| crystal | space group | functional | remark | result |
|---|---|---|---|---|
| Ti-Ni-Sn compound Ti<sub>2</sub>Ni<sub>2</sub>Sn | P4/mbm | r2SCAN | metallic, and in good metals electrons carry most of the heat | Pugh's ductility index (B/G) 2.18; speed of sound (longitudinal) 5.83 km/s; transverse sound velocity 3.11 km/s; average sound velocity 3.47 km/s; Debye temperature T<sub>D</sub> 422 K; minimum phonon thermal conductivity 1.1 W/(m K) |
| BaPb<sub>3</sub>Br<sub>4</sub>F<sub>4</sub> | P4mm | r2SCAN shifted to the HSE06 gap+SOC | - | n<sub>∞</sub> 2.13; electronic dielectric constant 4.53; RI at 589 nm 2.22; long-wavelength birefringence 0.124; 589 nm birefringence 0.151; Abbe no. 16 |
| La-Zn-Ga compound La<sub>4</sub>ZnGa<sub>3</sub> | I4/mmm | r2SCAN | - | 11 component of the elastic stiffness tensor in Voigt notation 93.8 GPa; 12 component of the elastic stiffness tensor in Voigt notation 22.3 GPa; 13 component of the elastic stiffness tensor in Voigt notation 44.7 GPa; 33 component of the elastic stiffness tensor in Voigt notation 74.6 GPa; 44 component of the elastic stiffness tensor in Voigt notation 38.8 GPa; 66 component of the elastic stiffness tensor in Voigt notation 20.5 GPa |
| cesium yttrium beryllium telluride (CsYBeTe<sub>3</sub>) | Cmcm | HSE06 | - | theoretical bandgap energy 1.99 eV |
| Y-Rh-Zn compound Y<sub>4</sub>Rh<sub>2</sub>Zn | P4/mmm | r2SCAN | - | volume per atom 23.3 Å³ per atom |
| Nd<sub>4</sub>N<sub>2</sub>Te<sub>3</sub> | Pnma | r2SCAN+rVV10 | - | shear modulus G 24.9 GPa; Young's modulus 65.3 GPa; Poisson ratio 0.31; crystallographic density D<sub>x</sub> 6.69 g/cm3; bulk modulus −V(∂P/∂V) 56.8 GPa; universal elastic anisotropy index 0.45 |
| C<sub>10</sub>H<sub>12</sub>O<sub>4</sub> | P2<sub>1</sub>/c | r2SCAN+rVV10 | - | distance between the nearest carbon and hydrogen atoms 1.09 angstrom; distance between the nearest carbon and oxygen atoms 1.20 angstrom; shortest C–C distance 1.50 angstrom |
| TlNbOCl<sub>4</sub> | Pbca | r2SCAN+rVV10 shifted to the HSE06 gap | - | n<sub>∞</sub> 2.08; electronic dielectric constant 4.34; RI at 589 nm 2.21; long-wavelength birefringence 0.161; 589 nm birefringence 0.258; Abbe no. 9.0 |
| Ba3AgSbO6 | R-3c | r2SCAN | - | basal-plane hole effective mass 5.5 mₑ; m*<sub>h</sub>,∥c 1.6 mₑ |
| Rh3ZnGa2 | P4/mmm | r2SCAN | - | gallium 4p occupation number per atom 2.1; Ga 4p-band center vs. E<sub>F</sub> (occupied states) -4.48 eV |
| Sr-Pd-Au-Ga compound SrPdAuGa<sub>2</sub> | P4/nmm | r2SCAN | - | resistivity–mean free path product along the worst axis 20.0 ×10⁻¹⁶ Ω m² |
| barium vanadium arsenide (BaV<sub>2</sub>As<sub>2</sub>) | I4/mmm | r2SCAN | - | shear modulus G 36.0 GPa; Young's modulus 90.3 GPa; Poisson ratio 0.26; crystallographic density D<sub>x</sub> 5.81 g/cm3; bulk modulus −V(∂P/∂V) 61.3 GPa; universal elastic anisotropy index 0.14 |
| barium zinc bismuth oxide (Ba<sub>7</sub>ZnBi<sub>2</sub>O<sub>2</sub>) | I4/mmm | r2SCAN+rVV10 | - | theoretical E<sub>g</sub>^SOC 0.00 eV |
| palladium bismuth telluride (Pd<sub>6</sub>Bi<sub>2</sub>Te) | Immm | r2SCAN | - | tellurium 5s occupation number per atom 1.8; Te 5s-band center vs. E<sub>F</sub> (occupied states) -12.48 eV; tellurium 5p occupation number per atom 4.0; Te 5p-band center vs. E<sub>F</sub> (occupied states) -4.81 eV |
| tungsten platinum germanide (WPt<sub>2</sub>Ge<sub>3</sub>) | Pmc2<sub>1</sub> | r2SCAN | - | tungsten 5d occupation number per atom 5.2; W 5d-band center vs. E<sub>F</sub> (occupied states) -3.04 eV; platinum 5d occupation number per atom 8.9; Pt 5d-band center vs. E<sub>F</sub> (occupied states) -4.29 eV; germanium 4s occupation number per atom 1.4; Ge 4s-band center vs. E<sub>F</sub> (occupied states) -9.65 eV |
| La5Rh2Pt2 | Cmce | r2SCAN | - | density of electronic states at ε<sub>F</sub> 0.51 per eV per atom |
| Sr-Ir-Zn compound Sr<sub>3</sub>IrZn | Pmmn | r2SCAN | - | Sr 4d projected DOS at the Fermi level (states/eV per Sr atom) 0.54; Ir 5d projected DOS at the Fermi level (states/eV per Ir atom) 0.27; Zn 3d projected DOS at the Fermi level (states/eV per Zn atom) 0.006 |
| Li8CdGa2 | R-3m | r2SCAN | - | Cd 4d projected DOS at the Fermi level (states/eV per Cd atom) 0.004; Ga 4s projected DOS at the Fermi level (states/eV per Ga atom) 0.060; Ga 4p projected DOS at the Fermi level (states/eV per Ga atom) 0.78 |
| Ti4Nb3Pt2 | P-3m1 | r2SCAN | - | avg. Bader vol. (Ti) 10.5 Å³; avg. Bader vol. (Nb) 17.9 Å³; avg. Bader vol. (Pt) 25.1 Å³ |
| Mg5NiAg6 | Immm | r2SCAN | - | real part of the dielectric function at 633 nm -17; absorptive part ε<sub>2</sub> of the complex permittivity for 633 nm light 11 |
| ordered NiRh<sub>2</sub>Ga<sub>0.5</sub>Al<sub>0.5</sub> | P4/mmm | r2SCAN | - | distance between the nearest nickel and rhodium atoms 2.56 angstrom; distance between the nearest rhodium and aluminum atoms 2.56 angstrom; distance between the nearest rhodium and gallium atoms 2.56 angstrom |
| PbCrO(BO<sub>3</sub>) | Pnma | r2SCAN+U | - | electron effective mass m* 1.50 mₑ |
| nickel rhodium sulfide (Ni<sub>8</sub>RhS<sub>8</sub>) | Fm-3m | r2SCAN | - | EFG V<sub>zz</sub> (Ni) -4.42 ×10²¹ V/m²; quadrupole asymmetry parameter for nickel 0.00; Ni quadrupolar coupling constant C<sub>Q</sub> (absolute value) 17.3 MHz; highest Ni NQR frequency 8.66 MHz; EFG V<sub>zz</sub> (Rh) 0.00 ×10²¹ V/m² |
| silver scandium selenide (AgSc<sub>5</sub>Se<sub>8</sub>) | F-43m | r2SCAN+rVV10 | - | silver 4d occupation number per atom 9.8; normalized first moment of the occupied Ag 4d projected density of states about the VBM -3.00 eV; scandium 3d occupation number per atom 1.6; selenium 4p occupation number per atom 4.8; normalized first moment of the occupied Se 4p projected density of states about the VBM -2.26 eV |